Simulation summary

Crystal	Symmetry	System	Method	Remark	γ_surf [J m-2]
Rh	Fm-3m	(111) slab, 8.7 Å film	PW91	-	2.00
ordered Sc0.5Al0.5N	P4/mmm	(110) slab, 12.9 Å film	LDA (VWN)	doubtful: it includes the strain energy of another functional's geometry	1.31
K4BePAs	R3m	(11-20) slab, 5.7 Å film	PET-MAD-S 1.6 (machine-learned potential)	-	0.27
AlBN2	Cm	(010) slab, 5.3 Å film	MACE-MPA-0 (machine-learned potential)	-	1.50
CaZn3O4	Amm2	(010) slab, 11.8 Å film	PBEsol+D3(BJ)	doubtful: it includes the strain energy of another functional's geometry	1.01
rutile HfO2	P4_2/mnm	(001) slab, 14.6 Å film	PBE	-	1.84
akimotoite (MgSiO3)	-	(11-20) slab, 7.1 Å film	SevenNet-l3i5 (machine-learned potential)	-	1.33
MnFeCo	I4mm	(100) slab, 5.6 Å film	PBEsol	-	2.79
ordered Ga0.5Al0.5N	P4/mmm	(110) slab, 10.3 Å film	PBEsol	-	1.22
Cd2P3Cl	C2/c	(001) surface, 3.8 Å film	PBEsol	doubtful: it includes the strain energy of another functional's geometry	0.53
InAl2P3	Imm2	(010) surface, 5.9 Å film	r2SCAN	doubtful: it includes the strain energy of another functional's geometry	1.07
AuCuSn8	C222	(010) surface, 17.7 Å film	RPBE	-	0.31